DFT results

AlHMe2 adsorbed on fluorinated monoclinic HfO2(-111), with 18.3 F per nm², not dissociated, surface concentration 0.76E14 cm-2 by RPBE-D3//r2SCAN+rVV10 (remark: not checked against measurements; counts from the monomer, though the vapour can be largely dimers; the surface is metastable, as it has a lower form; at best metastable, as a reacted form is lower in r2SCAN+rVV10; a bond of the surface opens) -> energy of adsorption, negative when adsorption is favorable -1.36 eV
clean Si(100)-p(2×2) with buckled dimers, Si atom (bonded to 3 H and N) of intact adsorbed SiH3(NMe2), surface coverage 0.85 nm⁻² by HSE06 ΔSCF on r2SCAN+rVV10 geometries (remark: its lab check passed, but had no case like this; at best metastable, as a reacted form is lower) -> Si 2p3/2 BE (vs. E_vac of the adsorbate-free surface, one-point calibration to experiment) 106.32 eV, silicon 2p3/2 core-electron binding energy shift (ΔCEBE) from the same level in the substrate 2.03 eV